- hexagonal GdCo [No. 194]: r²SCAN mean atomic volume 21 Å³/atom
- rhombohedral In33As28S7 [No. 146]: r2SCAN+rVV10 calculated density 5.30 g/cm³, formation energy ΔEcp relative to the most competing phases 21 meV per atom, cohesive energy (E_coh) 3.27 eV/atom, DOS(EF) 0.08 per eV per atom